triclinic ordered Ga0.5Al0.5P (space group P1, no. 1), In_Ga center (site 1 of 4), 1 of 8 replaced / PET-MAD-S 1.6 (machine-learned potential) / substitution energy E_sub 0.45 eV
Bi2InSbS2Te4, Pb_Bi center (site 2 of 2) in a sheet, 1 of 4 replaced / r2SCAN meta-GGA / substitution energy E_sub 0.36 eV
trigonal WMoSTe3 (space group P3m1, no. 156), Cl_S center, 1 of 4 replaced / optB88-vdW (remark: doubtful: it includes the strain energy of another functional's geometry) / substitution energy E_sub 1.16 eV
cubic thorium hexaboride (space group Pm-3m, no. 221), Hf_Th center, 1 of 4 replaced / LAK (remark: doubtful: it includes the strain energy of another functional's geometry) / substitution energy E_sub 3.16 eV
trigonal HfZrVN3 (space group P3m1, no. 156), W_Zr center, 1 of 4 replaced / vdW-DF-cx (remark: doubtful: it includes the strain energy of another functional's geometry) / substitution energy E_sub 3.35 eV
trigonal In3GaTe2Se2 (space group P3m1, no. 156), Ge_In center (next to 1 In and 3 Te), 1 of 12 replaced / PBE+D3(BJ) / substitution energy E_sub 0.97 eV
tetragonal palladium monosulfide, Se_S center, 1 of 16 replaced / revTPSS (remark: doubtful: it includes the strain energy of another functional's geometry) / substitution energy E_sub 0.16 eV
orthorhombic RuNbO4 (space group Cmmm, no. 65), F_O center (next to 2 Nb and 1 Ru), 1 of 16 replaced / SevenNet-l3i5 (machine-learned potential) / substitution energy E_sub -0.27 eV
LaLuF6 (space group P2/m), Hf substituting for La, 1 in 4 / MACE-MPA-0 (machine-learned potential) / substitution energy E_sub 1.39 eV
monoclinic ordered K0.2Na0.8Cl (space group C2/m, no. 12), Li_Na center (site 1 of 2), 1 of 12 replaced / SCAN (remark: doubtful: it includes the strain energy of another functional's geometry) / substitution energy E_sub 0.16 eV
InGa3Se4 (space group P3m1), Te substituting for Se (site 4 of 4), 1 in 16 / SevenNet-l3i5 (machine-learned potential) (remark: doubtful: it includes the strain energy of another functional's geometry) / substitution energy E_sub 0.48 eV
hexagonal La2Si3O9 (space group P63/m, no. 176), Ga_Si center, 1 of 6 replaced / MACE-MPA-0 (machine-learned potential) / substitution energy E_sub 4.40 eV